DFT results

hybrid DFT (HSE06) gives one C atom replacing Si in the vicinity of the SiO2/4H-SiC(1-100) interface (1.3 Å into the 4H-SiC from interface 2, at a site bonded to 3 C + 1 O, Fermi level at the VBM of 4H-SiC, against graphite and Si) (remark: one site in one model; not checked against measurements) a defect formation energy E_f for q = +1 of 4.91 eV, a defect formation energy E_f for q = 0 of 4.63 eV, a defect formation energy E_f for q = -1 of 8.67 eV and a defect formation energy E_f for q = -2 of 12.12 eV. hybrid DFT (HSE06) predicts that oxygen interstitial close to the amorphous Al2O3/amorphous InGaZn4O7 interface (depth 6.4 Å in amorphous InGaZn4O7 measured from interface 2, 3 In bonds in the 0 charge state, 3 In bonds in the -2 charge state, E_F at VBM(a-InGaZn4O7), chemical potential from isolated O2) (remark: one site in one model; the defect moves or rebonds away from this site; not checked against measurements) has a defect formation energy E_f for q = 0 of 0.83 eV. HISS predicts that an O vacancy near the interface of ZrO2/SiO2 on the (001) surface of Si (2.8 Å into the amorphous ZrO2 from interface 3, the second interface of SiO2 with ZrO2, at a site bonded to 4 Zr, Fermi level at the VBM of Si, against O2 molecules) (remark: one site in one model; not checked against measurements) has a defect formation energy E_f for q = +1 of 5.91 eV and a defect formation energy E_f for q = 0 of 6.46 eV. hybrid DFT (HSE06) predicts that V_Si near the interface of SiO2 on strain-relaxed Si0.75Ge0.25(001) (interface 1, 7.9 Å into the Si0.75Ge0.25 layer, first shell 1 Ge + 3 Si, E_F at the VBM (Si0.75Ge0.25), μ_Si from elemental Si) (remark: one site in one model; the defect moves or rebonds away from this site; not checked against measurements) has a defect formation energy E_f for q = -1 of 4.36 eV. hybrid DFT (HSE06) predicts that interstitial O near the interface of HfO2/SiO2 on Si0.75Ge0.25(001) strained to Si (0.0 Å into the Si0.75Ge0.25 from interface 1, the upper (001) face of Si0.75Ge0.25 against SiO2, bonded to 2 Si at charge 0, bonded to 2 Si at charge -2, Fermi level at the VBM of Si0.75Ge0.25, against O2 molecules) (remark: one site in one model; its rebonding leaves an atom further out short of a bond; not checked against measurements) has a defect formation energy E_f for q = -2 of 0.16 eV. optB88-vdW//rev-vdW-DF2 predicts that the C2/Ir(100) adsorption system (remark: the same calculation in rev-vdW-DF2 missed its lab check) has a formation energy relative to CH4(g) and H2(g) of 3.07 eV. hybrid DFT (HSE06) gives interstitially incorporated H close to where an amorphous Al2O3 film meets bixbyite-phase In2O3(001) (2.1 Å into the amorphous Al2O3 from interface 1, bonded to 1 O at charge +1, bonded to 1 Al at charge -1, Fermi level at the VBM of bixbyite In2O3, against H2 molecules) (remark: one site in one model; not checked against measurements) a defect formation energy E_f for q = +1 of -3.45 eV and a defect formation energy E_f for q = -1 of 5.01 eV. rev-vdW-DF2 gives CH3O on Ru(0001) with 1.3 dmpd nm⁻² preadsorbed (1.59 nm² cell, dmpd: 2,4-dimethylpentadienyl) (remark: this method missed its lab check on clean surfaces) a ΔE_f (vs. CH4(g), H2O(g), H2(g)) of 0.49 eV. DFT (r2SCAN) predicts that Zr on Si's site near the interface of orthorhombic Hf0.5Zr0.5O2(100) on amorphous SiO2 (1.1 Å into the amorphous SiO2 from interface 1, at a site bonded to 4 O, Fermi level at the VBM of orthorhombic Hf0.5Zr0.5O2, against hcp Zr and Si) (remark: one site in one model; not checked against measurements) has a defect formation energy E_f for q = +2 of -2.28 eV, a defect formation energy E_f for q = +1 of -1.41 eV, a defect formation energy E_f for q = 0 of -1.28 eV and a defect formation energy E_f for q = -1 of 3.43 eV. DFT (r2SCAN) gives a single Si vacancy in the near-interface region of Si4O5N2 on (001)-oriented Si (3.3 Å inside the Si as measured from interface 2, site with 4 bonds to Si, E_F = 0 (VBM of Si), relative to elemental Si) (remark: one site in one model; includes a wider rearrangement of the stack; the carrier is trapped on other atoms nearby; its rebonding leaves an atom further out short of a bond; not converged with the cell's size; a broken-symmetry spin state; not checked against measurements) a defect formation energy E_f for q = 0 of 2.74 eV and a defect formation energy E_f for q = -1 of 3.59 eV. r²SCAN+rVV10//rev-vdW-DF2 predicts that SiH3* on Ni/Si-terminated NiSi(111) precovered with 2.6 PF3/nm² (periodic surface cell of 1.16 square nanometres) (remark: the same calculation in rev-vdW-DF2 missed its lab check on clean surfaces) has a formation energy relative to SiH4(g) and H2(g) of -1.03 eV and a change in adsorption energy relative to the clean surface (positive = weaker binding) of -0.06 eV. rev-vdW-DF2 gives CHOH* on Rh(111) with C5H5 preadsorbed at 1.9 nm⁻² (periodic surface cell of 1.57 square nanometres) (remark: this method missed its lab check on clean surfaces) a ΔE_f (vs. CH4(g), H2O(g), H2(g)) of 1.24 eV. hybrid DFT (HSE06) predicts that an O vacancy near the interface of amorphous La2O3 on amorphous HfO2 (5.2 Å into the amorphous HfO2 from interface 2, at a site bonded to 3 Hf, Fermi level at the VBM of amorphous La2O3, against O2 molecules) (remark: one site in one model; not checked against measurements) has a defect formation energy E_f for q = -1 of 10.34 eV and a defect formation energy E_f for q = -2 of 14.65 eV. rev-vdW-DF2 predicts that Hf(CH3NCH2)(N(CH3)2)2Cp adsorbed on Hf/N-terminated HfN(100) (remark: this method missed its lab check; some starts fell apart, so it may be short-lived) has a formation energy ΔE_f with respect to solid hafnium and gaseous CH4, NH3 and H2 of 6.27 eV. optB88-vdW//rev-vdW-DF2 gives Zr(CH3)Cl3 adsorbed on Al-terminated D023-ZrAl3(110) (remark: the same calculation in rev-vdW-DF2 missed its lab check) a formation energy ΔE_f with respect to solid zirconium and gaseous CH4, HCl and H2 of -6.08 eV. RPBE//rev-vdW-DF2 predicts that Ru/Si-terminated CsCl-type RuSi(110) precovered with 10.3 O per nm², with OH adsorbed (periodic surface cell of 0.97 square nanometres) (remark: the same calculation in rev-vdW-DF2 missed its lab check on clean surfaces; the surface itself rearranges; the layer rearranges into a lower form than its reference; may include a further rebuilding of the surface) has a formation energy relative to H2O(g) and H2(g) of -0.43 eV and a change in adsorption energy relative to the clean surface (positive = weaker binding) of -0.29 eV.